DFT results

r²SCAN+rVV10//rev-vdW-DF2 run on MoCl₅ adsorbed on NH-precovered Mo(321) with 10.8 NH per nm², 1.11 nm² cell (remark: the same calculation in rev-vdW-DF2 missed its lab check on clean surfaces; the layer rearranges into a higher form than its reference, and a lower one may exist) finished: adsorption energy (negative if bound) = -4.28 eV
PBEsol on rescaled r²SCAN geometries run on iridium (Fm3̄m), Cu_Ir-N_i pair, 108-site supercell, 3.20 Å apart, sharing 2 host neighbours, N beside 4 Ir (remark: not checked against measurements) finished: binding energy (positive if they attract) = 0.087 eV